DFT results

Task: estimate the r2SCAN, quasi-harmonic to first order result for orthorhombic Co2MgNi2Y (Imm2, orthorhombic).
Answer: r²SCAN orientation-averaged coefficient of linear thermal expansion at 300 K 11.7 ppm/°C, mean αL (r²SCAN, 300–1000 K) 12.2 ppm/°C, thermodynamic Gruneisen parameter γth at T = 300 K from the r2SCAN meta-GGA 1.49 and r2SCAN thermal pressure coefficient at 300 K 4.08 MPa/K

Task: estimate the DFT (r2SCAN) result for monoclinic C3GeV6 (P21/m, monoclinic).
Answer: net magnetization 0.0 μ_B/atom

Task: estimate the hybrid DFT (HSE06) result for monoclinic O5Ti2Tl2 (C2/m, monoclinic).
Answer: calculated smallest direct gap 3.26 eV, ρ 6.57 g cm⁻³ and formation energy ΔEcp relative to the most competing phases 38 meV/atom

Q: What does DFT (r2SCAN) give for rhombohedral ordered Ba0.5Sr0.5O (R-3m, rhombohedral)?
A: The formation energy from the elements is -2.9 eV atom⁻¹.

Task: estimate the r2SCAN+rVV10 result for the (210) surface of Mg2PtO4 (P4322).
Answer: surface energy per unit area 2.0 J/m^2

Q: What does r2SCAN+rVV10 give for NaReO4 (I41/a)?
A: The bulk modulus B is 38 GPa.

Task: estimate the DFT (r2SCAN) result for the (02-21) surface of Sc2Zr5O13 (R3).
Answer: surface energy per unit area 1.2 J/m^2

Task: estimate the DFT (r2SCAN) result for tetragonal ordered AlAs0.5P0.5 (P-4m2, tetragonal).
Answer: G-modulus 48 GPa and tensile modulus 121 GPa

Task: estimate the r2SCANh result for triclinic Ag2HgS2Se2Si (P1, triclinic).
Answer: atomic volume 24 A^3/atom

Q: What does r2SCAN+rVV10 give for tetragonal strontium selenate (I41/a, tetragonal)?
A: The ρ is 4.66 g cm⁻³, the formation energy ΔEcp relative to the most competing phases is -139 meV/atom and the atomisation energy per atom is 4.58 eV atom⁻¹.
As measured, SrSeO4 (P21/c) has a density of 4.25 g/cm³.

Task: estimate the DFT (r2SCAN) result for tetragonal Ag8Pd4Sr (I4/mmm, tetragonal).
Answer: atomic volume 18 A^3/atom

Task: estimate the DFT (r2SCAN) result for the monoclinic potassium hydrogen sulfide (001) surface (P21/m, monoclinic).
Answer: ionization potential (IP) 4.8 eV